First-principles data

Ga-P hydrolysis step in acidic wet etching of GaP (modeled by the Ga(OH)2(H2O)-PH2 cluster) with aqueous H3O⁺, reactants plus 6 explicit H2O, etchant conc. 1 M, hydrolysis route by LC-ωPBE-D3(BJ)/SMD//B3LYP-D4 (remark: this method missed its lab check; includes the metal's uptake of water; the metal may hold too few waters) -> G_rel of the reactant complex (RC) at 25 °C, with the infinitely separated reactants set to zero -30.6 kJ/mol, Gibbs energy of the first transition state relative to the separated reactants (2 H transfers, 25 °C) 27.4 kJ/mol, Gibbs free energy of the intermediate (bond intact, no new ligand other than water on the metal) relative to the separated reactants at 25 °C -15.8 kJ/mol, ΔG of the product complex vs. separated reactants (25 °C) -29.8 kJ/mol
L12 NbZn3 (Pm-3m) by DFT (r2SCAN) -> cell parameter a 3.9013 angstrom; vs experimental value: a = 3.934 Å (cubic, ordered Cu3Au-type arrangement, X-ray powder diffraction)
the aqueous cleavage of the Si-O bond of Si(OSi(OH)3)2(OH)-OSi(OH)3 (a cluster model of SiO2) by F⁻, 3 further explicit waters, etchant at 1 mol/L, associative path by ωB97M-V/C-PCM//B3LYP-D4 (remark: this method missed its lab check; the change with temperature is unreliable) -> log10 of the per-bond transition state theory rate in s⁻¹ at 80 °C in 1 M etchant 4.1
gas-phase reaction AlH3 → AlH + H2 by RPBE//PBE0-D3(BJ) (remark: the same calculation in ωB97M-V missed its lab check on main-group barriers) -> ΔH‡(298 K), single step 231.1 kJ/mol
aqueous cleavage of the Si-O bond of Si(CH2SiH3)(OH)2-OSiH3 (a cluster model of a low-k film or a silane's monolayer) by acid hydrolysis with H3O⁺, extra explicit waters: 3, etchant: 1 M, mechanism: associative by PBE0-D3(BJ)/SMD//B3LYP-D4 (remark: this method missed its lab check; probably too high, as the hydronium must stay beside the bond) -> Gibbs free energy barrier at 25 °C (largest rise from the reactants or any preceding minimum) 100.2 kJ/mol, log10 of the per-bond transition state theory rate in s⁻¹ at 25 °C in 1 M etchant -4.8
gaseous Fe(CO)5, name: pentacarbonyliron by ωB97M-V//ωB97X-D3(BJ) -> C 2p weight in the excess-electron MO of the relaxed anion 33 %, Fe 3d weight in the excess-electron MO of the relaxed anion 32 %, O 2p weight in the excess-electron MO of the relaxed anion 18 %, C 2s weight in the excess-electron MO of the relaxed anion 12 %, fraction of the relaxed anion's excess-electron orbital outside the occupied free-atom shells 4 %, RMS radius of the excess-electron orbital in the relaxed anion 1.8 angstrom
β-Si3N4, pair made of interstitial hydrogen and a germanium substitutional on silicon (H_i–Ge_Si), ground-state configuration in each charge state by DFT (r2SCAN) (remark: not checked against measurements) -> algebraically smallest eigenvalue of Pij, the elastic dipole tensor, in the +1 charge state with EF at the valence-band edge (positive if the crystal expands) 8.4 eV, elastic dipole tensor, middle principal component, q = +1, EF at VBM, positive if the defect expands the lattice 9.4 eV, largest principal elastic dipole component, q = +1, Fermi level referenced to and set at the VBM (positive sign for lattice dilation) 10.9 eV
ZnF2(110), reaction Zn* + 2 F* + HBr(g) → Zn vacancy + ZnFBr(g) + HF(g) at a top Zn atom (originally bonded to 5 F), 1.65 nm² cell by ωB97M-V//r2SCAN+rVV10 (remark: r2SCAN+rVV10 missed its lab check on which materials etch) -> ΔE_rxn per atom removed (overall reaction) 2.99 eV
surface dissociation step SiH3CH2CHCH2* + * → SiH2CH2CHCH2* + H* on Ni/Si-terminated NiSi(111) by RPBE//rev-vdW-DF2 (remark: not checked against measurements) -> ΔrE for separately adsorbed species -0.80 eV
reaction Ir(EtCp)(cod)* → Ir(cyclo[C(CHCH3)CHCHCHCH])(cod)* + H* on Ir(111) precovered with 3.7 NH per nm², 1.61 nm² cell, cod: 1,5-cyclooctadiene by RPBE//rev-vdW-DF2 (remark: the search may have missed a lower arrangement of the layer; it binds differently on the clean surface) -> transition-state energy relative to that on the clean surface, both referenced to the gas phase 0.50 eV
Ta(NH3)Br4* decomposition to TaBr4* and NH3* over the N-terminated (10-11) facet of epsilon-TaN by harmonic transition-state theory on r2SCAN+rVV10//rev-vdW-DF2 (remark: the same calculation in rev-vdW-DF2 missed its lab check on barriers) -> log10 of the forward rate constant in s⁻¹ at 200 °C -0.9, log10 of the forward rate constant in s⁻¹ at 300 °C 1.6, log10 of the forward rate constant in s⁻¹ at 400 °C 3.3, common logarithm of the rate constant of the back reaction in s⁻¹ per site, at 300 °C and unit coverages -7.9
Co at the Σ9 (114)[1-10] symmetric tilt grain boundary in bcc W, substituting for W, 4.69 solute atoms per nm² by LDA + Landauer transport (remark: the same calculation in r2SCAN missed its lab check on pure metals' clean boundaries; what a magnetic solute adds depends strongly on the functional; the functionals differ on the solute's moment; may not be converged; its magnetic state is unsure) -> RA of the spin-up channel alone 3.10 fΩ m², specific resistance, ↓ spin channel only 3.10 fΩ m²
wz-CoO(0001) with 5.7 bridging OH nm⁻², as a model of the native oxide on cobalt, reaction O-H* + HfCp(OMe)3 → O-Hf(C5H5)(OMe)2* + MeOH (HfCp(OMe)3 = (cyclopentadienyl)trimethoxohafnium), at a gas pressure of 10 Pa, in a 1.40 nm² simulation cell by transition-state theory on r2SCAN+rVV10 (remark: not checked against measurements) -> Arrhenius activation energy for desorption of the gaseous product at 250 °C 0.68 eV, log10 of the product desorption prefactor in s⁻¹ (250 °C) 17.0, log10[k_des(product) (s⁻¹)] at 250 °C 10.5
CH2NH2(ads) → CHNH2(ads) + H(ads) on the Mo(110) surface by optB88-vdW//rev-vdW-DF2 (remark: not checked against measurements) -> ΔrE for separately adsorbed species -0.29 eV
free-standing (111) slab of nonpolar orthorhombic (Pbcn) Hf0.5Zr0.5O2 with 3 cation layers, hkl relative to a 4.9 Å × 5.7 Å × 5.2 Å cell, alternating Hf and Zr cation planes, unpassivated by r2SCAN+rVV10 (remark: not checked against measurements; it may have no barrier to the lower form; only metastable; the k-mesh can miss a band edge) -> ionization energy of the surface with the higher vacuum level 7.05 eV, lower of the two faces' vacuum levels minus the valence band edge energy 6.96 eV, electron affinity of the surface with the higher vacuum level 2.72 eV, electron affinity of the surface with the lower vacuum level 2.63 eV, calculated VBM–CBM gap (counting any surface states) 4.3 eV
(001) face of silicon (2×1 structure, rest of the surface covered with H), band of the Si-H stretch of SiH2 bonded to C and Ge (2 modes per cell) at the reacting site after the step SiH3CH3(g) → SiH2CH3* + H* (at the two atoms of one dimer (bare Ge and bare Ge)), 2.4 nm² surface cell by rev-vdW-DF2 (remark: the product may have lower forms) -> harmonic freq. (intensity-weighted avg.) 2115 cm^-1